Simulation summary

Q: What does DD-PBE0 give for F occupying the oxygen site in amorphous 1:2:1 In-Ga-Zn oxide (3-fold O site, pre-defect distances 1.87/1.91 Å to Zn and 1.99 Å to In) (remark: a learned potential made the glass; not checked against measurements; one site in one model; the ion has left its site, so it's more like an interstitial near a neutral vacancy; includes a lasting rearrangement of the glass)?
A: The charge-state transition level (+/−) under the CBM is 0.25 eV.

Task: estimate the HSE06 (relaxed in HSE06) result for one N atom replacing one O atom in amorphous In-Zn oxide (In:Zn atomic ratio 5:1) (O site, first coordination shell in the undefected structure: 3 In at 2.09, 2.10, 2.16 Å) (remark: a learned potential made the glass; not checked against measurements, and a related check on crystals missed; one site in one model; may include the glass's own relaxation).
Answer: charge-state transition level (+/0) under the CBM -0.33 eV, charge-state transition level (0/−) under the CBM 0.76 eV, charge-state transition level (+/−) referenced to the VBM 1.77 eV, charge-state transition level (+/0) referenced to the VBM 2.31 eV and charge-state transition level (0/−) referenced to the VBM 1.23 eV

Task: estimate the DD-PBE0 result for interstitial hydrogen in amorphous InGaZnO4 quenched at 270 K/ps (168-atom supercell, sample 5) (remark: a learned potential made the glass; not checked against measurements).
Answer: (+1/-1) CTL below the CBM (minimum-energy site for each charge, hydridic H only at -1) -0.22 eV and CTL (+1/-1) depth from the CBM, most stable site at each charge 0.44 eV

Q: What does hybrid DFT (HSE06) give for N on O's site in amorphous In-Ga oxide (In:Ga = 3:1) (at an O site originally bonded to Ga at 1.81 Å, Ga at 1.99 Å, In at 2.10 Å) (remark: a learned potential made the glass; not checked against measurements, and a related check on crystals missed; a single hole may be bound too weakly; one site in one model)?
A: The charge-state transition level (+/0) under the CBM is -0.12 eV and the charge-state transition level (+/0) referenced to the VBM is 2.40 eV.

Task: estimate the hybrid DFT (HSE06) result for oxygen vacancy in amorphous indium–gallium oxide (In:Ga atomic ratio 1:1) (site-averaged (7 sites), O site coordinated by 3 In + 1 Ga) (remark: a learned potential made the glass; not checked against measurements; the RPA puts such levels lower in energy; some of its traps are shallow in r2SCAN, and may ionise in a larger cell).
Answer: charge-state transition level (2+/0) under the CBM -0.33 eV and E_CBM − E(+2/0) with both charge states at the same site -0.03 eV

Task: estimate the hybrid DFT (HSE06) result for N occupying the oxygen site in amorphous 10:1:1 In-Ga-Zn oxide (O site with Ga–O = 1.86 Å and In–O = 2.18, 2.24, 2.28 Å before defect formation) (remark: a learned potential made the glass; not checked against measurements, and a related check on crystals missed; a single hole may be bound too weakly; one site in one model).
Answer: charge-state transition level (+/0) under the CBM 0.53 eV, charge-state transition level (0/−) under the CBM 1.22 eV, charge-state transition level (+/0) referenced to the VBM 1.59 eV and charge-state transition level (0/−) referenced to the VBM 0.90 eV

Q: What does DFT (r2SCAN) give for N occupying the oxygen site in amorphous 5:1:6 In-Ga-Zn oxide (O site, first coordination shell in the undefected structure: 3 In at 2.14, 2.20, 2.21 Å) (remark: a learned potential made the glass; not checked against measurements, and a related check on crystals missed; a single hole may be bound too weakly; one site in one model)?
A: The charge-state transition level (+/0) under the CBM is -0.10 eV, the charge-state transition level (0/−) under the CBM is 0.23 eV, the charge-state transition level (+/0) referenced to the VBM is 1.20 eV and the charge-state transition level (0/−) referenced to the VBM is 0.87 eV.

Task: estimate the HISS result for one N atom replacing one O atom in amorphous In-Ga oxide (In:Ga atomic ratio 1:5) (O site, first coordination shell in the undefected structure: 3 Ga at 1.85, 1.90, 1.91 Å) (remark: a learned potential made the glass; not checked against measurements, and a related check on crystals missed; a single hole may be bound too weakly; one site in one model).
Answer: charge-state transition level (+/0) under the CBM 1.91 eV, charge-state transition level (0/−) under the CBM 2.31 eV, charge-state transition level (+/0) referenced to the VBM 2.36 eV and charge-state transition level (0/−) referenced to the VBM 1.96 eV